DFT results

We ran DFT-r2SCAN on potassium thallium rhenium oxide (KTlRe$_{2}$O$_{8}$) (space group P1) and found that its static relative permittivity is 8.9.
Experimentally, Al2O3 (R-3c) has a static permittivity of 9.7 (96% alumina ceramic). We ran DFT-r2SCAN on Al$_{2}$O$_{3}$ (alumina) (space group C2/m) and found that its static relative permittivity is 5.6.
When NaAlSi6O(CN2)4N6 (space group P1) is calculated with PBE0, the static relative permittivity is 5.8.
In the lab, WO3 (P21/c) shows a static permittivity of 300. We ran DFT-r2SCAN on WO$_{3}$ (tungsten trioxide) (space group P2/c) and found that its static relative permittivity is 59.0.
As measured, CdSe (P63mc) has a static permittivity of 10 (300 K). When wurtzite CdSe (space group P63mc) is calculated with HSEsol, the static relative permittivity is 9.2.
When GdFeO3 (space group Pnma) is calculated with r2SCAN+U, with HSE06's ε∞, the static relative permittivity is 25.6.
We ran DFT-PBEsol on lanthanum gallium aluminum nitride (La$_{2}$Ga$_{3}$AlN$_{6}$) (space group P1) and found that its static relative permittivity is 19.4.
When Ga4SbAs3 (space group P-43m) is calculated with r2SCAN+rVV10, the static relative permittivity is 14.8.
We ran DFT-PBEsol on TaOBr$_{3}$ (tantalum oxytribromide) (space group P2$_{1}$/m) and found that its static relative permittivity is 15.7.
We ran r2SCAN+U, with HSE06's ε∞ on copper beryllium oxide (CuBe$_{4}$O$_{5}$) (space group P4$_{2}$/mmc) and found that its static relative permittivity is 7.2.
When GaGe$_{2}$Si$_{2}$As (space group P2$_{1}$2$_{1}$2$_{1}$) is calculated with r2SCANh, the static relative permittivity is 11.9.
As measured, SrTa2O6 (phase not stated) has a static permittivity of 110. We ran r2SCANh on SrTa$_{2}$O$_{6}$ (strontium metatantalate) (space group P$\bar{3}$1m) and found that its static relative permittivity is 16.0.
We ran HSEsol on OsGaAl (space group Fdd2) and found that its static relative permittivity is 39.9.
When AgCdTiNbO6 (space group R3) is calculated with DFT-HSE06, the static relative permittivity is 42.4.
When Hf$_{4}$Cr$_{3}$Ag$_{2}$Si$_{3}$O$_{24}$ (space group Pnc2) is calculated with DFT-r2SCAN, the static relative permittivity is 10.0.
We ran r2SCAN+rVV10 on Bi$_{2}$GeTe$_{4}$ (space group R$\bar{3}$m) and found that its static relative permittivity is 419.3.
We ran DFT-HSE06 on Al$_{2}$HgGe$_{2}$O$_{6}$ (space group P$\bar{3}$1m) and found that its static relative permittivity is 7.2.
We ran DFT-r2SCAN on Nb$_{3}$Al$_{7}$Ga$_{4}$MgO$_{24}$ (space group Cm) and found that its static relative permittivity is 23.8.
When TiNdSbO$_{6}$ (space group P312) is calculated with r2SCANh, the static relative permittivity is 19.5.
We ran r2SCANh on titanium tantalum oxide (Ti$_{4}$Ta$_{2}$O$_{13}$) (space group C2/c) and found that its static relative permittivity is 185.9.
When niobium vanadium oxide (NbVO$_{5}$) (space group Pnma) is calculated with r2SCAN+U, the static relative permittivity is 20.9.
In the lab, MgTe (β, wurtzite, P63mc) shows a static permittivity of 6.1. We ran HSEsol on MgTe (magnesium telluride) (space group Fm$\bar{3}$m) and found that its static relative permittivity is 22.2.
Experiment gives LiVO3 (C2/c) a static permittivity of 20 (single crystal, along Z). When LiVO$_{3}$ (lithium metavanadate) (space group Cc) is calculated with DFT-r2SCAN, the static relative permittivity is 5.2.
We ran r2SCAN+U on vanadium molybdenum oxide (V$_{2}$Mo$_{3}$O$_{14}$) (space group Pna2$_{1}$) and found that its static relative permittivity is 28.7.
When calcium manganese tungsten oxide (Ca$_{3}$Mn$_{2}$W$_{2}$O$_{12}$) (space group P1) is calculated with r2SCAN+U, with HSE06's ε∞, the static relative permittivity is 25.3.
We ran DFT-r2SCAN on lithium aluminum tantalum nitride (LiAl$_{2}$TaN$_{4}$) (space group Pmn2$_{1}$) and found that its static relative permittivity is 9.4.
We ran r2SCANh on Mg2Ti3O8 (space group Pmn21) and found that its static relative permittivity is 30.0.
We ran HSEsol on Sn$_{4}$Rb$_{2}$TeI$_{8}$ (space group I4/m) and found that its static relative permittivity is 18.0.
When barium indium antimonide (Ba$_{5}$In$_{4}$Sb$_{6}$) (space group Pmmn) is calculated with r2SCAN+rVV10, the static relative permittivity is 19.0.
We ran r2SCAN, with HSE06's ε∞ on titanium niobium vanadium oxide (TiNbVO$_{6}$) (space group P2$_{1}$) and found that its static relative permittivity is 146.0.
We ran DFT-r2SCAN on Al$_{2}$Ba$_{4}$NaB$_{8}$O$_{18}$Cl$_{3}$ (space group P4$_{2}$nm) and found that its static relative permittivity is 7.8.
We ran DFT-r2SCAN on lithium thorium tungsten nitride (Li$_{2}$ThWN$_{4}$) (space group Pc) and found that its static relative permittivity is 14.9.